Simulation summary

[r2SCAN+rVV10] C18H14AuCl2PSe (space group P-1): EFG Vzz (Au) = 21.7 ×10²¹ V/m², quadrupole asymmetry parameter for gold = 0.69, unsigned quadrupole coupling constant (QCC) of Au = 288 MHz, highest nuclear quadrupole resonance frequency of gold = 155 MHz
[DFT-r2SCAN] Au6Zn8In (space group R-3): EFG Vzz (Au) = -9.71 ×10²¹ V/m², quadrupole asymmetry parameter for gold = 0.64, unsigned quadrupole coupling constant (QCC) of Au = 128 MHz, highest nuclear quadrupole resonance frequency of gold = 68.4 MHz